Calculated properties

## monoclinic VMgPO<sub>6</sub> in Cm
DFT-r2SCAN results
remark: doubtful: the cell and its end members may not have kept one structure
MgV<sub>2</sub>O<sub>6</sub>–MgP<sub>2</sub>O<sub>6</sub> mixing energy (C2/m endmembers as reference): 0.328 meV atom⁻¹